{"formula": "gas-phase EI fragmentation PtOF + e⁻ → [PtF]⁺ + O + 2e⁻", "xc": "CCSD(T)//ωB97X-D3(BJ)", "remark": "not checked against measurements; a ground state's spin is unsure", "0 K thermochemical threshold energy [eV]": 14.25}
{"formula": "the gas-phase dissociative ionization e⁻ + Nb(NMe2)2 → Nb(NMe2) + NMe2⁺ + 2 e⁻", "xc": "PBE0-D3(BJ)//ωB97X-D3(BJ)", "remark": "not checked against measurements; a ground state's spin is unsure; the ion is taken intact, though it has a lower isomer", "0 K thermochemical threshold energy [eV]": 12.12}
{"formula": "the gas-phase dissociative ionization e⁻ + SbO(OH) → Sb(OH) + O⁺ + 2 e⁻", "xc": "PBE0-D3(BJ)//ωB97X-D3(BJ)", "remark": "not checked against measurements", "0 K thermochemical threshold energy [eV]": 18.43}
{"formula": "polar dissociation of an isolated HC3N molecule to NCCC⁻ and H⁺ by electron impact", "case": "parent molecule: cyanoacetylene", "xc": "CCSD(T)//ωB97X-D3(BJ)", "remark": "not checked against measurements", "0 K thermochemical threshold energy [eV]": 15.06}
{"formula": "gas-phase DEA reaction TeI3 + e⁻ → TeI2 + I⁻", "xc": "CCSD(T)//ωB97X-D3(BJ)", "remark": "not checked against measurements", "0 K thermochemical threshold energy [eV]": -2.49}
{"formula": "the gas-phase dissociative electron attachment e⁻ + Si(OMe)3(StBu) → Si(OMe)3 + StBu⁻", "xc": "r2SCAN-D4//ωB97X-D3(BJ)", "remark": "not checked against measurements", "0 K thermochemical threshold energy [eV]": 1.89}
{"formula": "gas-phase electron-impact dissociative ionization CFBrI + e⁻ → I⁺ + CFBr + 2e⁻", "xc": "ωB97M-V//ωB97X-D3(BJ)", "remark": "not checked against measurements", "0 K thermochemical threshold energy [eV]": 11.49}
{"formula": "the gas-phase dissociative ionization e⁻ + ZrCl4(NH3) → ZrCl4 + NH3⁺ + 2 e⁻", "xc": "r2SCAN-D4//ωB97X-D3(BJ)", "remark": "not checked against measurements", "0 K thermochemical threshold energy [eV]": 10.84}
{"formula": "HfF4⁻ + CO⁺ ion-pair channel of gas-phase HfF4(CO) under electron impact", "xc": "B2GP-PLYP-D3(BJ)//ωB97X-D3(BJ)", "remark": "not checked against measurements", "0 K thermochemical threshold energy [eV]": 13.97}
{"formula": "the gas-phase dissociative ionization e⁻ + B(allyl)Me2 → B(allyl)Me⁺ + CH3 + 2 e⁻", "xc": "r2SCAN-D4//ωB97X-D3(BJ)", "remark": "not checked against measurements", "0 K thermochemical threshold energy [eV]": 10.02}
{"formula": "the gas-phase dissociative electron attachment e⁻ + Hmmp → CH3OCHC(CH3)2OH⁻ + H", "case": "parent molecule: 1-methoxy-2-methyl-2-propanol", "xc": "CCSD(T)//ωB97X-D3(BJ)", "remark": "not checked against measurements", "0 K thermochemical threshold energy [eV]": 3.69}
{"formula": "fragmentation of an isolated VO(NH2) molecule into VO⁻ and NH2 upon electron attachment", "xc": "ωB97M-V//ωB97X-D3(BJ)", "remark": "not checked against measurements", "0 K thermochemical threshold energy [eV]": 2.29}
{"formula": "gas-phase dissociative electron attachment e⁻ + SiCpF → SiCp + F⁻", "xc": "B2GP-PLYP-D3(BJ)//ωB97X-D3(BJ)", "remark": "not checked against measurements", "0 K thermochemical threshold energy [eV]": 2.93}
{"formula": "gas-phase dissociative ionization e⁻ + WPhCl5 → WPhCl4⁺ + Cl + 2 e⁻", "xc": "ωB97M-V//ωB97X-D3(BJ)", "remark": "not checked against measurements", "0 K thermochemical threshold energy [eV]": 9.68}
{"formula": "the gas-phase ion-pair formation e⁻ + GaCl2(PH3) → GaCl2⁻ + PH3⁺ + e⁻", "xc": "ωB97M-V//ωB97X-D3(BJ)", "remark": "not checked against measurements", "0 K thermochemical threshold energy [eV]": 7.14}
{"formula": "BO⁻ + OH⁺ ion-pair channel of gas-phase BO(OH) under electron impact", "xc": "ωB97M-V//ωB97X-D3(BJ)", "remark": "not checked against measurements", "0 K thermochemical threshold energy [eV]": 16.53}
{"formula": "the gas-phase ion-pair formation e⁻ + C2H4 → C2H3⁺ + H⁻ + e⁻", "case": "parent molecule: ethylene", "xc": "CCSD(T)//ωB97X-D3(BJ)", "remark": "not checked against measurements", "0 K thermochemical threshold energy [eV]": 12.60}
{"formula": "gas-phase ion-pair formation e⁻ + LaH(vinyl)2 → LaH(vinyl)⁺ + C2H3⁻ + e⁻", "xc": "B2GP-PLYP-D3(BJ)//ωB97X-D3(BJ)", "remark": "not checked against measurements", "0 K thermochemical threshold energy [eV]": 7.99}
{"formula": "gas-phase dissociative ionization e⁻ + InMeF(dmp) → InMeF⁺ + dmp + 2 e⁻", "case": "dmp: 3-dimethylaminopropyl", "xc": "B2GP-PLYP-D3(BJ)//ωB97X-D3(BJ)", "remark": "not checked against measurements", "0 K thermochemical threshold energy [eV]": 10.55}
{"formula": "dissociative ionization of gaseous HfF3(NH3) to HfF3⁺ + NH3 + 2e⁻ by electron impact", "xc": "r2SCAN-D4//ωB97X-D3(BJ)", "remark": "not checked against measurements", "0 K thermochemical threshold energy [eV]": 8.96}
{"formula": "the gas-phase dissociative electron attachment e⁻ + TiCpCl → TiCl⁻ + Cp", "xc": "B2GP-PLYP-D3(BJ)//ωB97X-D3(BJ)", "remark": "not checked against measurements", "0 K thermochemical threshold energy [eV]": 3.58}
{"formula": "gas-phase DEA channel Ta(SH)2 + e⁻ → Ta(SH) + SH⁻", "xc": "ωB97M-V//ωB97X-D3(BJ)", "remark": "not checked against measurements; a ground state's spin is unsure", "0 K thermochemical threshold energy [eV]": 1.73}
{"formula": "gas-phase DEA channel CH3CF3 + e⁻ → CF3 + CH3⁻", "case": "parent molecule: 1,1,1-trifluoroethane", "xc": "PBE0-D3(BJ)//ωB97X-D3(BJ)", "remark": "not checked against measurements", "0 K thermochemical threshold energy [eV]": 4.29}
{"formula": "gas-phase dissociative ionization e⁻ + iPrOH → iPr + OH⁺ + 2 e⁻", "case": "parent molecule: isopropanol", "xc": "ωB97M-V//ωB97X-D3(BJ)", "0 K thermochemical threshold energy [eV]": 16.98}
{"formula": "the gas-phase ion-pair formation e⁻ + RuCp(allyl) → RuCp⁺ + allyl⁻ + e⁻", "xc": "PBE0-D3(BJ)//ωB97X-D3(BJ)", "remark": "not checked against measurements", "0 K thermochemical threshold energy [eV]": 9.13}
{"formula": "fragmentation of an isolated CF3CN molecule into CF3⁻ and CN upon electron attachment", "case": "parent molecule: trifluoroacetonitrile", "xc": "B2GP-PLYP-D3(BJ)//ωB97X-D3(BJ)", "remark": "not checked against measurements", "0 K thermochemical threshold energy [eV]": 3.26}
{"formula": "formation of the IrF2⁺/F⁻ ion pair in electron collisions with free IrF3 molecules", "xc": "r2SCAN-D4//ωB97X-D3(BJ)", "remark": "not checked against measurements", "0 K thermochemical threshold energy [eV]": 10.46}
{"formula": "gas-phase electron-impact dissociative ionization BBr2I + e⁻ → I⁺ + BBr2 + 2e⁻", "xc": "CCSD(T)//ωB97X-D3(BJ)", "remark": "not checked against measurements", "0 K thermochemical threshold energy [eV]": 13.58}
{"formula": "gas-phase dissociative electron attachment e⁻ + B(vinyl)Cl2 → B(vinyl)Cl + Cl⁻", "xc": "ωB97M-V//ωB97X-D3(BJ)", "remark": "not checked against measurements", "0 K thermochemical threshold energy [eV]": 1.72}
{"formula": "PdI⁻ formation by electron attachment to gas-phase PdI2 with loss of a neutral iodine atom", "xc": "B2GP-PLYP-D3(BJ)//ωB97X-D3(BJ)", "remark": "not checked against measurements", "0 K thermochemical threshold energy [eV]": -0.47}
{"formula": "the gas-phase ion-pair formation e⁻ + GaCl2(OSiMe3) → GaCl(OSiMe3)⁺ (rearranged) + Cl⁻ + e⁻", "xc": "B2GP-PLYP-D3(BJ)//ωB97X-D3(BJ)", "remark": "not checked against measurements", "0 K thermochemical threshold energy [eV]": 6.71}
{"formula": "the gas-phase dissociative ionization e⁻ + Zr(OEt)2 → Zr(OEt)⁺ + OEt + 2 e⁻", "xc": "ωB97M-V//ωB97X-D3(BJ)", "remark": "not checked against measurements; a ground state's spin is unsure; spin-contaminated; a structure keeps a stray imaginary mode", "0 K thermochemical threshold energy [eV]": 10.77}